Cd₂Zn₂SeS₃ in Fmm2
functional: PBEsol
incompressibility: 66 GPa

InGaScAlO₆ in Cm
functional: MACE-MPA-0 (machine-learned potential)
incompressibility: 135 GPa

Ag9GaSn2 in P-3m1
functional: PBEsol
incompressibility: 102 GPa

Hg₄Te₃S in P4̄3m
functional: PBEsol
incompressibility: 45 GPa

KNa₄Ba in P6̄m2
functional: PBEsol
incompressibility: 8 GPa

cubic antiperovskite Ca₃GeO in Pm3̄m
functional: LDA
incompressibility: 71 GPa

HfZrSe₂Te₂ in P2/m
functional: PBE+D3(BJ)
incompressibility: 31 GPa

CsRbO₆Cl₂ in R3m
functional: PBE+D3
remark: doubtful: it relaxed to a cell whose proportions differ from the given one's by over 8%
incompressibility: 22 GPa

Li₂AgP in P6₃/mmc
functional: PET-OMat-S (machine-learned potential)
incompressibility: 55 GPa

RbK₅F₆ in C2/m
functional: PBEsol
incompressibility: 32 GPa

NiCu₄ in C2/m
functional: MACE-MPA-0 (machine-learned potential)
incompressibility: 141 GPa

Pd5Pt3 in I4/mmm
functional: PET-OMat-S (machine-learned potential)
incompressibility: 194 GPa